DFT results

HSE06 ΔSCF on r2SCAN geometries gives an In atom (neighbours O at 2.16, 2.19, 2.21, 2.24 and 2.36 Å; H at 1.94 Å; nearest metal In at 2.96 Å; 1.94 Å from the defect) at interstitial H (charge -1; as H on metal; nearest metals In at 1.9 Å, In at 2.1 Å, In at 2.9 Å, In at 3.3 Å and In at 3.4 Å) in amorphous In2O3 (remark: not checked against measurements; a learned potential made the glass; usually not the lowest form at this charge; without the cell's charged background, about 0.2 eV higher per unit of positive charge) an In 3d BE shift vs. mean In BE of the defect-free film of -0.02 eV.